Simulation summary

Within HSE06 ΔSCF on r²SCAN geometries, the metal atom (of those within 4 Å) whose 1s level changes most at an O vacancy (charge +2) in amorphous InGaZnO4 of low density (5.24 g/cm³) (remark: not checked against measurements; a learned potential made the glass; without the cell's charged background, about 0.2 eV higher per unit of positive charge; some sites include a lasting rearrangement of the glass) is found to have a core-level Ga 2p binding-energy shift (relative to its element's mean in the defect-free film, mean over 8 sites where that is Ga) of 0.55 eV, a core-level Ga 2p binding-energy shift (relative to its element's mean in the defect-free film, lowest of 8 sites where that is Ga) of -0.59 eV and a core-level Ga 2p binding-energy shift (relative to its element's mean in the defect-free film, highest of 8 sites where that is Ga) of 1.79 eV.
the gas-phase abstraction Ir(MeCp)(chd) + O → Ir(cyclo[CH2CHCHCHCHCH])(MeCp) + OH (chd: 1,3-cyclohexadiene) was studied in PBE0-D3(BJ)//ωB97X-D3(BJ) (remark: the same calculation in ωB97M-V missed its lab check on transition metals' reaction enthalpies), where its reaction enthalpy at 298 K equals -61.8 kJ/mol.
Within binary-encounter-Bethe (BEB) theory on G0W0 levels//ωB97X-D3(BJ), gaseous B(SiCl3)Cl2 (name: dichloro(trichlorosilyl)borane) (remark: not checked against measurements) is found to have an electron energy at the peak of the ionization cross section of 68 eV.
A C atom (in C8H25HfN4; bonded to 3 H and N; one of 8 alike) of reacted Hf(NMe2)4 (turned into C8H25HfN4 (with H from the slab, on F)) on GaN(10-10), with one F on each top Ga and one H on each top N (adsorption density 1.01 nm⁻²) was studied in r²SCAN ΔSCF on r²SCAN+rVV10 geometries (remark: not checked against measurements; other products may be lower), where its core-level C 1s binding-energy shift (relative to C bonded to 3 H and N in gaseous Hf(NMe2)4, a mean over 8 such atoms) equals 0.42 eV, its initial-state part of the C 1s shift (relative to C bonded to 3 H and N in gaseous Hf(NMe2)4, a mean over 8 such atoms) equals 1.33 eV and its final-state (screening) part of the C 1s shift (relative to C bonded to 3 H and N in gaseous Hf(NMe2)4, a mean over 8 such atoms) equals -0.91 eV.
the exchange reaction Al(CH$_{3}$)$_{2}$Cl(g) + TiCl$_{4}$(g) → Al(CH$_{3}$)Cl$_{2}$(g) + Ti(CH$_{3}$)Cl$_{3}$(g) was studied in ωB97X-D3(BJ), where its transition-state entropy at 298 K and 1 bar (relative to the separated reactants, singlet path) equals -168.0 J/(mol K) and its zero-point contribution to the transition-state enthalpy (relative to the separated reactants, singlet path) equals 3.2 kJ/mol.
Within r²SCAN+rVV10, polar orthorhombic (Pca21) ZrO2 with Mg on 6.25% of the cation sites and compensating vacancies on 3.12% of the O sites ((111) film at 0% biaxial strain, one quasi-random Zr30Mg2O62 cell, lowest unconstrained path found for polarization reversal in 32 formula units) (remark: not checked against measurements) is found to have a switching barrier of 10.3 meV per formula unit.
A free-standing 0.74 nm diameter [10-10] nanowire of Pd2Al3 in P-3m1 (20 atoms per repeat, as Al12Pd8, 300 K, current along the wire) was studied in PBEsol + non-self-consistent spin-orbit coupling on rescaled r²SCAN geometries (remark: not checked against measurements; partly reconstructed from the ideal cut; a lower structure may have been missed; very sensitive to the Fermi level), where its ballistic conductance equals 2.55 G₀, its ballistic conductance per cross-sectional area equals 0.457 ×10¹⁵ S/m², its ratio to the bulk's ballistic conductance per area equals 0.806 and its ratio to the bulk's conductivity (at the same constant relaxation time) equals 0.392.
An O atom (bonded to 2 Ga; to 2 Ga and 1 Zn without the defect; 3.23 Å from the defect) at an O vacancy (charge +2; the missing O was bonded to 2 Ga and 1 Zn; nearest metals Zn at 2.0 Å, Ga at 2.2 Å, Ga at 2.9 Å, Zn at 3.3 Å and Ga at 3.5 Å) in amorphous Ga-Zn-O with Ga:Zn = 1:1 was studied in LAK on r²SCAN geometries (remark: such values missed their lab check; a learned potential made the glass; the sign means little, as η is near 1), where its quadrupole coupling C_Q of ¹⁷O equals 3.91 MHz.
The C–F complex (C$_{\mathrm{O}}$–F$_{\mathrm{O}}$) in HfO$_{2}$ in Pca2$_{1}$, orthorhombic (charge +2, spin 1/2, on the O site with 3 Hf at a mean 2.10 Å and the O site with 3 Hf at a mean 2.10 Å, about C1 symmetry, nucleus: Hf with 7 O at 2.04 to 2.21 Å and 1 C at 2.85 Å, 2.85 Å from the atom with the most spin) was studied in r²SCAN on HSE06 geometries (remark: the electron may be partly the host's own; the isotropic part lacks core polarization), where its isotropic ¹⁷⁷Hf hyperfine coupling a equals 6.42 MHz and its axial ¹⁷⁷Hf hyperfine coupling b (A∥ = a + 2b) equals 1.10 MHz.
Within r²SCAN, interstitial S in Ti5Si3 in P63/mcm (most stable site, S next to 6 Ti) is found to have a shortest S-Ti distance of 2.36 Å and a distance of S from the nearest ideal Ti site of 2.26 Å.
Within HSE06-D3(BJ)//r²SCAN+rVV10, the etch step *In + *AsH2 + HBr(g) → *In-Br + AsH3(g) (HBr turning AsH2 into AsH3; once the site has reacted with 2 HBr) on bare InAs(110) slab (periodic slab with a lateral area of 1.57 nm²) (remark: not checked against measurements; a higher saddle may lie on the way; a lower path may exist; the saddle covers only a later part of the step) is found to have an activation barrier (from the adsorbed state) of 0.57 eV and a transition-state energy (relative to the separated reactants) of -0.05 eV.
Within r²SCAN+rVV10, the reaction Si-H* + Al(NMe2)3 → Si-Al(NMe2)2* + HNMe2 (ligand exchange on a hydrogen-ended surface) on hydrogen-passivated Si(100)-2×1 surface with one H bonded to each dimer Si atom (periodic cell with a 1.18 nm² cross section) is found to have a change in the cell's outward dipole (at the transition state, from the surface before the step) of 0.75 e Å, a Hirshfeld charge of the reacting Si atom (at the transition state) of -0.05 e, a Hirshfeld charge of the reacting H atom (at the transition state) of 0.01 e, a Hirshfeld charge of the reacting Al atom (at the transition state) of 0.54 e, a Hirshfeld charge of the reacting N atom (at the transition state) of -0.13 e and a change in the cell's outward dipole (after the step, with any gaseous product gone, from the surface before the step) of 0.24 e Å.
a free-standing ZrO$_{2}$ slab (parent phase: tetragonal P42/nmc, orientation: (101), cation layers: 5) (each surface loses 4 O per 45 Å² cell and gains 2 F per O lost, hkl referred to a 3.6 × 3.6 × 5.2 Å cell) was studied in r²SCAN+rVV10 (remark: not checked against measurements; it may have no barrier to the lower form; only metastable), where its energy above the lowest structure found for this film equals 34 meV per cation, its magnitude of the difference between its faces' vacuum levels equals 0.02 eV and its change in ionisation energy from the bare film (from the bulk band edge, mean of both faces) equals 0.76 eV.
Within ωB97M-V/C-PCM//B3LYP-D4, the breaking of the silicon–silicon bond in SiH$_{3}$-SiH$_{3}$ (a molecular model of silicon) by the HF$_{2}$⁻ ion in water (1 extra explicit H2O, 1 M etchant, associative mechanism) (remark: this method missed its lab check; with so few waters the barrier may be far off) is found to have a Gibbs energy barrier at 25 °C (largest rise from the reactants or any minimum reached first) of 94.0 kJ/mol and a log10 of the Eyring rate per bond in s⁻¹ (25 °C, 1 mol/L of etchant) of -3.7.
Within HISS, Ge on Si's site next to a vacancy of O in alpha-quartz SiO2 in P3221 (net spin 0 μB at charge +2 and 1 μB at charge +1) (remark: one charge is never the lowest (negative U); an unsure charge correction; the carrier changes its orbital on the way; one vibration describes it poorly; from an extrapolated curve; such barriers missed their lab check, and real ones can be far lower) is found to have a classical capture barrier from the configuration-coordinate curves (electron capture at charge +2) of 0.46 eV.
the gas-phase oxidative addition NbHCp2 + NH3 → NbH2(NH2)Cp2 was studied in transition-state theory with Eckart tunneling on ωB97M-V//ωB97X-D3(BJ) (remark: this method missed its lab check on rates; needs a change of spin, so may be far slower; another path, which needs no crossing of spins, may set the rate; may be far slower at low pressure), where its log10 of the rate constant in cm³ molecule⁻¹ s⁻¹ (100 °C, singlet path, high-pressure limit) equals -22.4, its log10 of the rate constant in cm³ molecule⁻¹ s⁻¹ (200 °C, singlet path, high-pressure limit) equals -20.7, its log10 of the rate constant in cm³ molecule⁻¹ s⁻¹ (300 °C, singlet path, high-pressure limit) equals -19.5 and its log10 of the rate constant in cm³ molecule⁻¹ s⁻¹ (400 °C, singlet path, high-pressure limit) equals -18.6.